{"compound": "Hf3S5Se", "space_group": "Cm", "method": "DFT (LDA)", "remark": "doubtful: it includes the strain energy of another functional's geometry", "formation energy [eV per atom]": -1.63}